DFT-r2SCAN predicts that La4Se3SCl4 [Pm] has an average distance between Se and its 5 nearest neighbours of 3.176 Å and an average distance between S and its 5 nearest neighbours of 3.130 Å.
DFT-HSE06 predicts that ScCuSSe [C2/m] has an average distance between Se and its 5 nearest neighbours of 2.621 Å.
DFT-HSE06 predicts that B2O4SSeY2 [Cm] has an average distance between Se and its 5 nearest neighbours of 2.928 Å and an average distance between S and its 5 nearest neighbours of 2.875 Å.
DFT-r2SCAN predicts that Cl4La4S3Se [Pm] has an average distance between Se and its 5 nearest neighbours of 3.161 Å and an average distance between S and its 5 nearest neighbours of 3.118 Å.